Simulation summary

We ran PBEsol ΔSCF on r²SCAN+rVV10 geometries on a C atom (bonded to H and 2 C, and to Ru of the surface; C-C 1.44 Å, C-surface Ru 2.59 Å) of intact adsorbed PhSH on Ru(0001) (clean surface) (surface coverage 0.99 nm⁻²) (remark: not checked against measurements; at best metastable, as a reacted form is lower) and found that its core-level C 1s binding-energy shift (relative to C bonded to H and 2 C in gaseous PhSH, 1.39 and 1.40 Å from its heavy neighbours, after adding the adsorbate-free surface's work function) is -0.39 eV.
When a carbon dopant on a nitrogen site in β-Si3N4 [P6_3/m] (charge +1, on the N site with 3 Si at 1.73 Å, atom: C with 1 N at 1.73 Å and 3 Si at 1.90 Å, part of the defect) is calculated with r²SCAN ΔSCF (remark: such values missed their lab check), the core-level C 1s binding-energy shift (relative to C on Si's site at charge 0) is -4.50 eV, the initial-state part of the C 1s shift (relative to C on Si's site at charge 0) is -4.16 eV and the final-state (screening) part of the C 1s shift (relative to C on Si's site at charge 0) is -0.34 eV.
When a C atom (bonded to H, N and 2 C; one of 2 alike) of intact adsorbed SiH3(NiPr2) on bare NiSi(010), in the setting Pnma, whose b is the shortest axis (coverage 0.89 per nm²) is calculated with PBEsol ΔSCF on r²SCAN+rVV10 geometries (remark: not checked against measurements; the thin slab distorts; the surface is metastable, as it has a lower form), the core-level C 1s binding-energy shift (relative to C bonded to H, N and 2 C in gaseous SiH3(NiPr2), after adding the adsorbate-free surface's work function) is -0.51 eV.
When a C atom (in C2H5Zn; bonded to 3 H and C) of reacted ZnEt2 (split into C2H5Zn (on Al) and C2H5 (on Al)) on Al(111) (clean surface) (surface coverage 0.91 nm⁻²) is calculated with PBEsol ΔSCF on r²SCAN+rVV10 geometries (remark: not checked against measurements; other products may be lower; a charge-transfer final state, so the main line may lie higher), the core-level C 1s binding-energy shift (relative to C bonded to 3 H and C in gaseous ZnEt2, after adding the adsorbate-free surface's work function) is -1.72 eV.
We ran r²SCAN ΔSCF on HSE06 geometries on a C atom (bonded to 1 H at 1.08 Å and 3 Si at 1.86 to 1.88 Å; bonded to the added H; 3.9 Å into the 4H-SiC from the interface at the Si face (0001) of 4H-SiC) (the higher in binding energy of 2 such) at a Si vacancy with added 4 H (charge 0; 3.2 Å into the 4H-SiC from the interface at the Si face (0001) of 4H-SiC) in a stack of 4H-SiC slab with SiO2-covered polar surfaces (remark: atoms' shifts narrowly missed their lab check; one small model of the interface) and found that its core-level C 1s binding-energy shift (relative to the mean line inside the 4H-SiC without the defect) is 0.09 eV.
We ran r²SCAN ΔSCF on r²SCAN+rVV10 geometries on a C atom (bonded to 3 H and C; 2.5 Å above the adsorbate-free surface's top heavy atom) of intact adsorbed acetylacetone (enol) on O(2×1)/Mo(110) with threefold-hollow adsorption at θ_O = 0.5 (surface coverage 0.89 nm⁻²) (remark: not checked against measurements; at best metastable, as a reacted form is lower) and found that its core-level C 1s binding-energy shift (relative to C bonded to 3 H and C in gaseous Hacac, 1.50 Å from its heavy neighbour, after adding the adsorbate-free surface's work function) is -0.84 eV, its initial-state part of the C 1s shift (relative to C bonded to 3 H and C in gaseous Hacac, 1.50 Å from its heavy neighbour, after adding the adsorbate-free surface's work function) is 1.16 eV and its final-state (screening) part of the C 1s shift (relative to C bonded to 3 H and C in gaseous Hacac, 1.50 Å from its heavy neighbour, after adding the adsorbate-free surface's work function) is -2.00 eV.
We ran PBEsol ΔSCF on r²SCAN+rVV10 geometries on a C atom (in C7H20HfN3; bonded to 3 H and C; one of 2 alike) of the adsorbed product of the step O-Hf(NEtMe)3* + MeNH2 → O-Hf(NHMe)(NEtMe)2* + HNEtMe (earlier: Hf(NEtMe)4 binds at O-H and loses NEtMe as HNEtMe) on α-cristobalite SiO2(101) with 4.9 single silanols per nm² (coverage 0.61 per nm²) (remark: not checked against measurements; the product may have lower forms) and found that its core-level C 1s binding-energy shift (relative to C bonded to 3 H and C in gaseous Hf(NEtMe)4) is -0.37 eV.
We ran RPBE ΔSCF on r²SCAN+rVV10 geometries on a C atom (in C5H14AlO; bonded to 3 H and Al; one of 2 alike) of reacted AlMe2(OiPr) (turned into C5H14AlO (with H from the slab, on O)) on (111) surface of TiN with a full oxygen overlayer where the next nitrogen layer would lie and hydrogen on every third oxygen atom (surface coverage 1.08 nm⁻²) (remark: not checked against measurements; an idealized termination; other products may be lower; the hole is probably overscreened in this small cell) and found that its core-level C 1s binding-energy shift (relative to C bonded to 3 H and Al in gaseous AlMe2(OiPr), after adding the adsorbate-free surface's work function) is -1.77 eV.
When a C atom (bonded to O and Co; C-O 1.14 Å, C-Co 1.75 Å) of intact adsorbed Co(CO)3(NO) on (111)-oriented CoSi2 with a bare surface ending in the atomic planes Si, Co, Si (surface coverage 0.91 nm⁻²) is calculated with r²SCAN ΔSCF on r²SCAN+rVV10 geometries (remark: not checked against measurements; at best metastable, as a reacted form is lower), the core-level C 1s binding-energy shift (relative to C bonded to O and Co in gaseous Co(CO)3(NO), after adding the adsorbate-free surface's work function) is -2.09 eV, the initial-state part of the C 1s shift (relative to C bonded to O and Co in gaseous Co(CO)3(NO), after adding the adsorbate-free surface's work function) is 0.69 eV and the final-state (screening) part of the C 1s shift (relative to C bonded to O and Co in gaseous Co(CO)3(NO), after adding the adsorbate-free surface's work function) is -2.78 eV.
We ran PBEsol ΔSCF on r²SCAN+rVV10 geometries on a C atom (in CH3; bonded to 3 H, and to Si of the surface) of reacted AlMe2(OiPr) (split into C4H10AlClO (with Cl from the slab, with no bond to the surface) and CH3 (on Si)) on (2×1)-reconstructed Si(100) surface with each dimer atom capped by one Cl (surface coverage 0.85 nm⁻²) (remark: not checked against measurements; other products may be lower) and found that its core-level C 1s binding-energy shift (relative to C bonded to 3 H and Al in gaseous AlMe2(OiPr)) is -0.43 eV.
We ran PBEsol ΔSCF on r²SCAN+rVV10 geometries on a C atom (bonded to 3 H and Si; one of 3 alike) of intact adsorbed SiMe3Cl on clean amorphous InGaZnO4 surface (surface coverage 0.86 nm⁻²) (remark: not checked against measurements; one small patch, and a learned potential made the glass; at best metastable, as a reacted form is lower) and found that its core-level C 1s binding-energy shift (relative to C bonded to 3 H and Si in gaseous SiMe3Cl) is -0.04 eV.
When a C atom (in C2H5Zn; bonded to 2 H, C and Zn) of reacted ZnEt2 (split into C2H5Zn (on Ir) and C2H5 (on Ir)) on Ir(111) with a quarter monolayer of O adsorbed at fcc hollows in a (2×2) pattern (surface coverage 0.98 nm⁻²) is calculated with PBEsol ΔSCF on r²SCAN+rVV10 geometries (remark: not checked against measurements; other products may be lower), the core-level C 1s binding-energy shift (relative to C bonded to 2 H, C and Zn in gaseous ZnEt2, after adding the adsorbate-free surface's work function) is -0.92 eV.